When CuNaAsO4 (space group I-4, No. 82) is calculated with r2SCAN (remark: without LO-TO splitting), the highest-frequency Γ mode without LO–TO splitting is 805 1/cm.

When Mg2HgS2Se (space group R3m, No. 160) is calculated with PBEsol, the θD^el is 215.6 K.

We ran MS2 on Al9WTa2 (space group Fmmm, No. 69) (remark: doubtful: it includes the strain energy of another functional's geometry) and found that its E_form is -0.24 eV atom⁻¹.

We ran LDA on zeta′-SnAu5 and found that its DOS within ~0.2 eV of EF is 0.286 states/eV per atom.

When RuCuAl (space group Cmcm) is calculated with r²SCAN+rVV10, the E_form is -0.19 eV atom⁻¹.

We ran WC on LaPdZn2Si (space group Imm2) (remark: doubtful: it includes the strain energy of another functional's geometry) and found that its E_form is -0.62 eV atom⁻¹.

When LiZrCu4 (space group F-43m) is calculated with PET-MAD-S 1.6 (machine-learned potential), the lowest zone-centre optic mode frequency (negative when imaginary) is 120.2 1/cm.

We ran r2SCAN on Ba2Nb2O7 (space group C2/m) (+3% uniaxial strain along [010]) and found that its lowest zone-centre optic mode frequency (negative when imaginary) is 54.40 1/cm, its relative permittivity εr (electronic contribution, averaged over directions) is 3.094 and its polarization-averaged long-wavelength refractive index is 1.759.

When Cu2SiO3 (space group Cmc2_1, No. 36) (-1.6% biaxial strain in the (100) plane) is calculated with PET-MAD-S 1.6+D3(BJ) (machine-learned potential), the volume is 12.3 Å³ per atom.

When BiAlCd2O6 (space group R3, No. 146) (on the lattice of Mg2AlBiO6) is calculated with r2SCAN (remark: without LO-TO splitting), the highest-frequency Γ mode without LO–TO splitting is 808 1/cm.

When VCr2SiC4 (space group P3m1) is calculated with r2SCAN, the volume is 10.4 Å³ per atom.

We ran PBEsol on Fe8Ga (space group I4/mmm) and found that its E_form is -0.04 eV atom⁻¹.

When SnScIO6 (space group P312, No. 149) is calculated with GLLB-SC, the calculated band gap is 1.94 eV.

We ran HSE06 on B3GaAlSb5 (space group R3m, No. 160) and found that its E_form is 0.27 eV atom⁻¹.

When AlTlLi2Se4 (space group I-4, No. 82) is calculated with PBEsol+D3(BJ), the hole conductivity effective mass (directional harmonic mean) is 0.469 m_e.

We ran PBEsol on PdVSi (space group P6_3/mmc, No. 194) and found that its net magnetic moment μ is 0.13 Bohr magnetons per atom.